DFT results

Task: estimate the r²SCAN+rVV10 with HSE06 band edges result for a Hf (10-11) [P6<sub>3</sub>/mmc] contact to Pr<sub>2</sub>O<sub>2</sub>Te (103) [I4/mmm] (remark: this method failed a lab check: a barrier's change between two metals on one substrate; 4f levels left out).
Answer: n-SBH 0.28 eV and p-SBH 1.97 eV